{"formula": "rock-salt scandium(III) nitride", "case": "Mo at the Sc position, on 1 of 16 sublattice sites", "xc": "optB88-vdW", "remark": "doubtful: it includes the strain energy of another functional's geometry", "energy of substitution [eV]": 3.14}